DFT results

Compound & Space group & Theory & Result \\
\hline
ZnIn$_{2}$TeS$_{3}$ & P2/m & HSE06+D3 & computed E$_{g}$ (direct) 1.74 eV; density 5.03 g/cm³; signed distance to the hull of all other phases (positive above) 46 meV atom⁻¹ \\
Pb$_{2}$PdBr$_{6}$ & P2$_{1}$/c & HSE & computed E$_{g}$ (direct) 2.52 eV \\